Computed values

According to DFT-r2SCAN, a substitutional As impurity at the S site in ordered CuBS0.5Se1.5 in C2, monoclinic (1 out of 4) has a substitutional energy of 1.44 eV.
According to r2SCAN+SOC, a substitutional Hg impurity at the Zn site (site 2 of 2) in Sr4Pd5Zn3 in P-6m2, hexagonal (1 out of 9) (remark: doubtful: it includes the strain energy of another functional's geometry) has a substitutional energy of -0.28 eV.
At the r2SCAN+D3(BJ) level, a substitutional Cl impurity at the Br site in CuAs7PS7Br in P21/c, monoclinic (1 out of 4) shows a substitutional energy of -0.27 eV.
According to DFT (LDA), a substitutional Cu impurity at the Sn site in SnGe5SeTe5 in Pm, monoclinic (1 out of 4) (remark: doubtful: it includes the strain energy of another functional's geometry) has a substitutional energy of 0.78 eV.
At the SevenNet-0 (machine-learned potential) level, a substitutional Mg impurity at the Mn site (next to 6 Al and 6 Mn) in γ2-Mn5Al8 in R3m, rhombohedral (1 out of 10) shows a substitutional energy of 1.17 eV.
At the DFT-r2SCAN level, a substitutional Cd impurity at the Cu site (site 1 of 2) in Cu2SbTe3 in Cc, monoclinic (1 out of 12) shows a substitutional energy of -0.67 eV.
According to DFT-PBEsol, a substitutional C impurity at the O site (next to 2 Sn) in lanthanum stannate in Fd-3m, cubic (1 out of 28) has a substitutional energy of 8.27 eV.
According to MACE-MPA-0 (machine-learned potential), a substitutional Cd impurity at the Ga site in ScRu2Ga2 in P4/mbm, tetragonal (1 out of 12) has a substitutional energy of 1.52 eV.
According to SevenNet-0 (machine-learned potential), a substitutional Sn impurity at the Pb site in SrPb2Te3 in C2/m, monoclinic (1 out of 10) has a substitutional energy of 0.32 eV.
At the DFT-PBEsol level, a substitutional Y impurity at the Zr site in zirconium disulfide in P63mc, hexagonal (1 out of 8) (remark: doubtful: it includes the strain energy of another functional's geometry) shows a substitutional energy of 0.48 eV.
According to DFT-r2SCAN, Au substituting for Co (next to 6 Al and 6 Co) in TiCo2Al2 in R3m (1 in 14) (remark: doubtful: it includes the strain energy of another functional's geometry) has a substitutional energy of -0.14 eV.
According to r2SCAN+SOC, Mg substituting for Sn in SnGeSi3 in R-3m (1 in 6) (remark: doubtful: it includes the strain energy of another functional's geometry) has a substitutional energy of 1.27 eV.
At the DFT-PBEsol level, a substitutional Ti impurity at the Mo site (site 1 of 2) in NbMo5Ir2 in P-4m2, tetragonal (1 out of 20) shows a substitutional energy of -1.08 eV.
At the rev-vdW-DF2 level, a substitutional Sr impurity at the Y site (site 3 of 3) in MgY3Ag4 in P4/mmm, tetragonal (1 out of 12) (remark: doubtful: it includes the strain energy of another functional's geometry) shows a substitutional energy of 0.43 eV.
At the DFT-HSE06 level, a substitutional vanadium impurity at the W site in TaW2Mo2 in R-3m, rhombohedral (1 out of 14) shows a substitutional energy of -0.22 eV.
At the SevenNet-l3i5+D3(BJ) (machine-learned potential) level, a substitutional Bi impurity at the Te site (site 3 of 3) in ordered W0.5Mo0.5S1.25Te0.75 in P3m1, trigonal (1 out of 9) shows a substitutional energy of 0.71 eV.
At the SG4 level, a substitutional Sn impurity at the Cd site (site 4 of 4) in ordered Cd0.5Zn0.5O in Cm, monoclinic (1 out of 8) shows a substitutional energy of -0.55 eV.
According to DFT-PBEsol, a substitutional Ga impurity at the Al site (11-fold site) in MgPtAl5 in P4/mmm, tetragonal (1 out of 20) has a substitutional energy of 0.11 eV.
According to N12, a substitutional Na impurity at the Pb site (site 3 of 3) in Pb5Sn3Te8 in Cmmm, orthorhombic (1 out of 10) (remark: doubtful: the cells may differ in a second way, such as a distortion that only some of them made, so their differences needn't come from the stated change) has a substitutional energy of -0.57 eV.
At the BEEF-vdW level, a substitutional Pd impurity at the Pt site (next to 4 Pt and 8 W) in WPt in Amm2, orthorhombic (1 out of 18) (remark: doubtful: it includes the strain energy of another functional's geometry) shows a substitutional energy of 0.51 eV.
At the r2SCAN+SOC level, a substitutional Bi impurity at the Te site (next to 1 Au and 2 Sb) in BaAuSbTe3 in P21/m, monoclinic (1 out of 12) shows a substitutional energy of 1.01 eV.
At the DFT-PBEsol level, Na substituting for Zr in Hf2ZrIrAu2Al3 in Amm2 (1 in 4) shows a substitutional energy of 2.25 eV.
At the SOGGA level, a substitutional Sc impurity at the Mo site in TaMoSi2C4 in P3m1, trigonal (1 out of 4) shows a substitutional energy of -0.89 eV.
At the DFT-r2SCAN level, Se substituting for O in SrCu2O4 in I41/a (1 in 16) shows a substitutional energy of 2.89 eV.